First-principles data

ZrTiTa2Mo6 (space group Amm2) by SCAN+rVV10 (remark: doubtful: it includes the strain energy of another functional's geometry) -> enthalpy of formation -0.03 eV atom⁻¹
NiAs-type PtSn, -1.5% biaxial strain parallel to (0001) by SG4 -> electronic DOS in a window of about ±0.2 eV centered on the Fermi energy 0.356 states/eV per atom, mean Fermi speed 9.780 10⁵ m/s, E_strained − E_unstrained 7.813 meV/atom, mean biaxial stress (tension positive) -4.268 GPa
cubic TiPdNiGa (space group F-43m, cubic) by LDA (VWN) -> electronic DOS in a window of about ±0.2 eV centered on the Fermi energy 0.841 states/eV per atom, mean Fermi speed 2.811 10⁵ m/s
tetragonal B4CO4 (space group I-4, tetragonal), external pressure of 5 GPa by r2SCAN meta-GGA (remark: without LO-TO splitting) -> top zone-centre optical mode 1194 cm⁻¹
triclinic ordered CsGaBr2.5Cl0.5 (space group P1, triclinic) by GGA-PBEsol (remark: doubtful: the cell and its end members may not have kept one structure) -> E_mix (ref. CsGaCl3 and CsGaBr3, both P-1) 0.953 meV/atom
CsRbCd2Sb2 (space group P4mm) by GGA-PBEsol -> mean atomic volume 34.4 Å³ per atom
monoclinic AuTlI3Br (space group Cc, monoclinic) by rVV10 -> bulk modulus B_0 17 GPa
tetragonal TaZnAl (space group P4/nmm, tetragonal) by optB86b-vdW -> electronic DOS in a window of about ±0.2 eV centered on the Fermi energy 0.485 states/eV per atom
trigonal AuSnAs (space group P3m1, trigonal) by TM -> electronic DOS in a window of about ±0.2 eV centered on the Fermi energy 0.447 states/eV per atom, mean Fermi speed 9.531 10⁵ m/s
orthorhombic ordered Ta0.5Nb1.5Ni (space group Fmm2, orthorhombic) by MACE-MPA-0 (machine-learned potential) -> bulk modulus B_0 205 GPa
trigonal CaMn2O8 (space group P-3m1, trigonal) by r²SCAN+D3(BJ) (remark: doubtful) -> lattice parameter c 4.993 Å
orthorhombic Rh2Sn3Pb (space group Fmm2, orthorhombic) by r2SCAN meta-GGA -> electronic DOS in a window of about ±0.2 eV centered on the Fermi energy 0.394 states/eV per atom
Ta3NbN2 (space group P3m1) by AM05 -> mean atomic volume 13.2 Å³ per atom
trigonal BaRhSbO6 (space group P312, trigonal) by PBEsol+DMFT -> largest paramagnetic-state d-shell local moment at long times 1.323 μB, maximum instantaneous local moment of a d shell 1.837 μB
rhombohedral Hf2Ti3Ir (space group R-3m, rhombohedral) by HISS -> mean atomic volume 18.0 Å³ per atom
trigonal TiZrTaS6 (space group P3m1, trigonal) by rVV10 -> mean atomic volume 20.8 Å³ per atom
monoclinic ordered Mg0.5Cd0.25Zn0.25S (space group Cm, monoclinic) by HSE06 hybrid DFT -> theoretical electronic band gap 3.40 eV
WCo3Al2 (space group P4/mmm), -0.75% biaxial strain in the (001) plane by EAM (force field) (remark: doubtful: it relaxed to a cell whose proportions differ from the given one's by over 8%; without LO-TO splitting) -> top zone-centre optical mode 291 cm⁻¹
Sr2ThCu2S5 (space group C2/m) by rev-vdW-DF2 -> mean atomic volume 22.0 Å³ per atom
cubic MgLaCu2 (space group Fm-3m, cubic), +1.2% biaxial strain parallel to (111) by HSE06 hybrid DFT -> softest optical mode frequency at q = 0 (negative if unstable) 57.33 cm⁻¹
Zn2SnGeN4 (space group I-4), +0.5% uniaxial strain along [001] by r2SCAN meta-GGA -> theoretical min. direct gap 1.148 eV
rhombohedral Ba2LaTaO6 (space group R-3, rhombohedral), -2% biaxial strain parallel to (0001) by r²SCAN+D3(BJ)-ATM -> E_strained − E_unstrained 9.020 meV/atom, mean biaxial stress (tension positive) -4.380 GPa
ScReNi4 (space group F-43m) by GGA-PBEsol -> electronic DOS in a window of about ±0.2 eV centered on the Fermi energy 1.413 states/eV per atom, spin polarisation near the Fermi level 7.54 %, Voigt–Reuss–Hill shear modulus 64.97 GPa, VRH-averaged elastic modulus E 177.0 GPa, elastic tensor component C11 330.4 GPa, elastic tensor component C12 155.8 GPa
Li2NaAuO (space group P4/mmm) by SOGGA11 -> elastic Debye temperature θ_D 300.7 K
tetragonal TaSi (space group I41/amd, tetragonal), in the unit cell of TaAl by GGA-PBEsol -> theoretical electronic band gap 0.00 eV
trigonal Bi4P2Se3 (space group P-3m1, trigonal) by DSH -> theoretical electronic band gap 0.51 eV
tetragonal ZrTiCuIn (space group P4mm, tetragonal) by MACE-MPA-0 (machine-learned potential) -> mean atomic volume 18.3 Å³ per atom
HfPdZn4 (space group P4/mmm) by PET-MAD-S 1.6 (machine-learned potential) (remark: without LO-TO splitting) -> top zone-centre optical mode 188 cm⁻¹
hexagonal Y3CoAl3Si2 (space group P-62m, hexagonal) by SevenNet-0 (machine-learned potential) -> bulk modulus B_0 86 GPa
stannite Cu2HgSiTe4, +1.6% uniaxial strain parallel to [100] by GGA-PBEsol -> mean atomic volume 27.4 Å³ per atom
tetragonal ordered GeAs0.25P0.75 (space group I4mm, tetragonal), external pressure of 9 GPa by DFT-LDA -> mean atomic volume 16.3 Å³ per atom
ZnC4H4Se4 (space group C2) by HSE06 hybrid DFT -> theoretical electronic band gap 2.65 eV